First-principles data

We ran r²SCAN on ZrTl6 (Fm-3m) and found that its E$_f$ is 0.07 eV/atom.
We ran r²SCAN on Mg4SeSTe2 (Ama2) and found that its E$_f$ is -1.27 eV/atom.
When rhombohedral Tl$_2$Ga$_2$S$_3$Se (R3m) is calculated with rev-vdW-DF2, the E$_f$ is -0.38 eV/atom.
When Lu2ScAuO6 (P-1) is calculated with r²SCAN, the E$_f$ is -3.00 eV/atom.
We ran SevenNet-l3i5 (machine-learned potential) on triclinic C$_{20}$H$_{28}$S$_4$ (P-1) (remark: doubtful: it includes the strain energy of another functional's geometry) and found that its E$_f$ is -0.10 eV/atom.
We ran r²SCAN on monoclinic Zr$_3$Hf$_5$Si$_8$ (Pm) and found that its E$_f$ is -0.90 eV/atom.
When MgYRh2Ga2 (P-3m1) is calculated with HSE06, the E$_f$ is -0.89 eV/atom.
We ran HSE06 on tetragonal NbRh$_2$Fe (P4/mmm) (remark: doubtful: it includes the strain energy of another functional's geometry) and found that its E$_f$ is -0.47 eV/atom.
We ran r²SCAN on cubic La$_2$Ni$_2$O$_7$ (Fd-3m) and found that its E$_f$ is -2.06 eV/atom.
When rhombohedral Au$_2$PdSn$_4$ (R-3m) is calculated with PET-OMAD-S (machine-learned potential), the E$_f$ is -0.27 eV/atom.
We ran RPA@r2SCAN on orthorhombic SnSSe (Ima2) and found that its E$_f$ is -0.40 eV/atom.
When orthorhombic GaBiTe (Pnma) is calculated with vdW-DF-cx (remark: doubtful: it includes the strain energy of another functional's geometry), the E$_f$ is -0.21 eV/atom.
When orthorhombic IrCo$_2$Cu$_2$Al (Imm2) is calculated with vdW-DF (remark: doubtful: it includes the strain energy of another functional's geometry), the E$_f$ is 0.01 eV/atom.
When Sc5BiTe4 (Immm) is calculated with PBEsol, the E$_f$ is -1.08 eV/atom.
We ran PET-OMat-S (machine-learned potential) on monoclinic NaGaBi (C2/m) and found that its E$_f$ is -0.16 eV/atom.
When rhombohedral ZrCo$_5$Al$_2$ (R-3m) is calculated with r²SCAN (remark: doubtful), the E$_f$ is -0.34 eV/atom.
We ran PBEsol on tetragonal CuAgTlAlS$_4$ (I-4) and found that its E$_f$ is -0.49 eV/atom.
When Lu2Ge2O5 (P-3m1) is calculated with LDA, the E$_f$ is -2.39 eV/atom.
We ran PBEsol on tetragonal Hf$_2$MoPb (P4/mmm) and found that its E$_f$ is -0.12 eV/atom.
When BaAuCu2 (R-3m) is calculated with PET-OMat-S (machine-learned potential), the E$_f$ is -0.25 eV/atom.
We ran PBEsol on trigonal ScHfTaO$_6$ (P-31c) and found that its E$_f$ is -3.31 eV/atom.
We ran HSE06 on monoclinic Na$_2$SiSe$_3$ (P2$_1$/c) and found that its E$_f$ is -0.96 eV/atom.
We ran r²SCAN on orthorhombic MoP$_2$ (Cmc2$_1$) and found that its E$_f$ is -0.56 eV/atom.
We ran r2SCAN+SOC on SiSn (F-43m) and found that its E$_f$ is 0.16 eV/atom.